First-principles data

Task: estimate the DD-PBE0 on HSE06 geometries result for a pair made of a H interstitial and N at the O position (H(i)–N(O)) in alpha-quartz silica (charge -1, spin 1/2, about C1 symmetry, nucleus: O with 2 Si at 1.60 to 1.68 Å, 2.73 Å from the atom with the most spin) (remark: this charge is never the stable one).
Answer: ¹⁷O Fermi contact term -125 MHz, b(¹⁷O) in A∥ = a + 2b -13.1 MHz, e²qQ/h for ¹⁷O -5.07 MHz and net spin within the atom's Voronoi cell 0.096 electrons

Task: estimate the HSE06 hybrid DFT result for C on O's site in HfO2 [Pca21] (charge -1, spin 1/2, on the O site with 4 Hf at a mean 2.18 Å, about C1 symmetry, nucleus: O with 3 Hf at 2.09 to 2.12 Å, 4.26 Å from the atom with the most spin) (remark: the electron may be partly the host's own).
Answer: ¹⁷O Fermi contact term -9.90 MHz, b(¹⁷O) in A∥ = a + 2b -2.67 MHz, e²qQ/h for ¹⁷O 1.88 MHz, EFG asymmetry parameter η 0.59, net spin within the atom's Voronoi cell 0.015 electrons and s-projected spin magnetization within the atom's PAW sphere 0.001 electrons